PBEsol+U run on TiMnO4 [P2/c], (001) surface, 4.9 Å film (remark: not the ground state) finished: largest single-site spin moment (m_max) = 3.016 μB
HSE03 run on ScFe2SnO6 [R3, no. 146], Sb incorporated on the Sn sublattice (SbSn), 1 of 4 replaced finished: largest single-site spin moment (m_max) = 4.105 μB